Relaxed structures from a DFT study of randomly placed S atoms on W sites in W (Im-3m); 12.0 per 100 lattice sites

They can include metastable forms, forms that only their symmetry keeps from distorting, and reference structures, such as a clean host or a free molecule. Many lattices were held, and may come from another functional. Learned potentials proposed many of the starting structures, and made any amorphous part.

A periodic cell (24 S and 176 W atoms), relaxed in PBEsol with the lattice free:
200
Lattice="0.1155 -6.2985 -12.5345 -12.5572 -6.2859 3.243 -6.1708 12.5157 -6.1683" pbc="T T T"
S -7.877 4.644 -16.868
W -6.104 6.139 -15.695
W -6.121 0.034 -15.568
W -9.214 3.071 -15.624
W -6.264 3.104 -15.617
W -12.387 -0.028 -15.462
W -9.29 -0.041 -15.517
W -12.279 3.061 -15.531
W -13.933 -1.613 -13.954
W -7.681 -1.636 -14.043
W -4.577 -1.613 -14.025
W -7.696 1.526 -13.99
W -13.996 1.561 -13.979
W -4.54 1.56 -14.021
W -17.021 -1.7 -13.89
W -10.81 -1.61 -13.905
W -17.07 1.472 -13.907
W -10.799 1.515 -13.937
W -10.741 4.536 -13.926
W -7.635 4.694 -13.813
S -5.878 6.085 -12.695
S -6.381 -6.017 -12.471
W -6.102 -3.158 -12.477
W -3.028 -3.225 -12.515
W -3.005 -0.058 -12.488
W -12.407 -6.295 -12.35
W -12.384 -3.176 -12.413
W -9.257 -3.198 -12.432
W -9.254 -0.061 -12.394
W -6.142 -0.071 -12.432
W -15.507 -0.038 -12.376
W -12.393 -0.038 -12.38
W -12.441 3.039 -12.39
W -6.1 2.993 -12.414
S -9.153 3.422 -12.381
W -9.404 6.359 -12.43
W -15.542 3.051 -12.344
S -15.765 -3.23 -12.11
W -1.43 -4.767 -11.003
W -1.474 -1.675 -11.011
W -4.67 4.694 -10.953
W -7.646 -7.806 -10.909
W -4.65 -7.83 -10.941
W -7.717 -4.81 -10.937
W -14.064 -4.718 -10.906
W -10.861 -4.737 -10.857
W -4.557 -4.74 -10.875
W -4.573 -1.634 -10.894
W -4.514 1.506 -10.879
W -10.827 4.638 -10.898
W -7.734 4.624 -10.861
W -7.769 7.8 -10.897
W -10.824 -7.953 -10.771
W -14.004 -7.898 -10.801
W -17.071 -1.678 -10.779
W -13.98 -1.655 -10.843
W -7.701 -1.671 -10.789
W -10.783 -1.644 -10.807
W -13.987 1.486 -10.8
W -10.857 1.525 -10.793
W -7.693 1.515 -10.849
W -13.974 4.612 -10.806
W -17.127 1.432 -10.745
S -6.268 -3.348 -9.782
S -8.966 -9.14 -9.505
W -3.01 -6.37 -9.36
W -2.869 -3.238 -9.39
W -6.177 9.358 -9.358
W -12.424 -9.49 -9.286
W -12.448 -6.298 -9.292
W -9.32 -6.282 -9.325
W -12.412 -3.173 -9.32
W -12.383 -0.065 -9.274
W -2.961 -0.082 -9.311
W -9.24 0.042 -9.27
W -6.103 0.008 -9.304
W -12.407 3.09 -9.277
W -6.166 3.108 -9.321
W -9.313 6.232 -9.341
W -6.168 6.263 -9.332
W -6.111 -6.354 -9.193
W -15.441 -0.106 -9.19
W -15.549 3.056 -9.225
W -9.291 3.108 -9.194
W -15.466 -3.21 -9.079
W -12.431 6.049 -9.11
S -9.073 -2.768 -9.039
S -4.282 -1.745 -8.267
S -1.146 -1.488 -8.075
W -7.787 -7.875 -7.762
W -1.432 -4.834 -7.828
S -13.502 -4.658 -7.793
W -7.864 -4.665 -7.843
W -4.587 1.617 -7.784
W -4.575 4.695 -7.807
W -10.895 -7.88 -7.74
W -10.751 -4.666 -7.742
W -10.749 -1.616 -7.689
W -7.666 -1.486 -7.671
W -10.886 1.446 -7.652
W -17.145 1.506 -7.698
W -13.964 1.544 -7.702
W -7.72 1.577 -7.661
S -10.981 4.195 -7.723
W -17.202 4.612 -7.686
W -7.694 4.74 -7.739
W -7.723 7.834 -7.73
W -10.834 7.762 -7.638
S -4.837 -4.831 -7.523
S -13.949 4.952 -7.513
S -14.203 -1.688 -7.407
S -9.098 6.352 -6.459
W -3.221 -3.244 -6.373
S -5.563 -0.046 -6.42
W -6.229 -3.297 -6.261
W -0.032 -3.119 -6.317
W -12.455 -9.46 -6.167
W -9.314 -6.288 -6.173
W -6.231 -6.299 -6.188
W -12.456 -6.244 -6.215
W -12.452 -3.146 -6.169
W -3.057 -0.03 -6.231
W -9.321 3.053 -6.189
W -3.082 3.134 -6.19
W -6.194 3.166 -6.223
W -6.097 6.248 -6.19
W -6.165 9.357 -6.174
W -6.167 12.476 -6.182
W -15.583 -3.149 -6.1
W -15.558 -0.071 -6.133
W -12.445 -0.081 -6.114
W -9.211 -0.045 -6.06
W -15.605 3.083 -6.121
W -12.474 3.138 -6.101
W -15.578 6.139 -6.131
W -9.304 9.485 -6.113
W -9.285 -3.187 -5.979
W -12.584 6.323 -6.047
S -7.499 -1.624 -5.106
W -4.683 -1.613 -4.751
W -1.582 -1.602 -4.712
W -4.705 1.519 -4.688
W -1.551 1.515 -4.69
W -7.793 4.751 -4.654
W -7.836 7.691 -4.707
W -10.864 -7.9 -4.602
W -10.91 -4.754 -4.557
W -14.018 1.526 -4.577
W -10.919 1.494 -4.587
W -4.672 4.651 -4.607
W -10.887 7.836 -4.593
W -14.106 7.872 -4.573
W -4.621 7.853 -4.594
W -7.766 -4.818 -4.522
W -14.058 -4.671 -4.527
W -4.764 -4.661 -4.484
W -13.994 -1.6 -4.488
W -10.867 -1.624 -4.534
W -17.157 1.544 -4.54
W -7.795 1.692 -4.521
W -17.169 4.624 -4.525
W -14.079 4.643 -4.513
S -11.157 4.958 -4.427
S -6.464 3.396 -3.268
W -6.26 -0.083 -3.16
W -12.549 -6.344 -3.085
W -3.084 -3.136 -3.141
W -3.153 -0.037 -3.124
W -3.124 3.062 -3.067
W -9.468 3.198 -3.087
W -3.11 6.193 -3.092
W -9.332 -6.35 -2.997
W -12.461 -3.179 -2.965
W -15.616 -0.012 -2.962
W -9.34 0.024 -2.987
W -15.581 3.09 -2.977
W -12.456 3.145 -3.025
W -15.625 6.232 -2.965
W -12.469 -0.044 -2.928
S -6.143 -3.442 -2.782
S -9.202 -2.536 -2.844
W -4.717 -1.647 -1.627
W -1.535 -1.584 -1.6
W -1.575 1.512 -1.553
W -10.939 -4.824 -1.491
W -7.934 -4.457 -1.536
W -4.705 1.467 -1.508
W -10.907 1.602 -1.486
W -7.802 1.576 -1.497
W -14.124 -1.618 -1.405
W -7.727 -1.423 -1.355
W -14.035 1.535 -1.424
S -11.401 -1.506 -1.256
W -3.123 -0.058 0.021
W -12.539 -6.304 0.084
S -9.561 -3.593 0.125
W -12.601 -3.163 0.141
W -6.235 -3.103 0.092
W -9.522 -0.063 0.073
W -11.028 -4.766 1.67
